{"formula": "PbSi2", "sg": "P3m1", "xc": "DFT (PBE)", "density of states within about 0.2 eV of the Fermi energy [states/eV per atom]": 0.102, "shear modulus (VRH average) [GPa]": 30.99, "aggregate Young's modulus Y (VRH) [GPa]": 77.33, "C11 [GPa]": 94.27, "C12 [GPa]": 31.02, "C13 [GPa]": 26.15}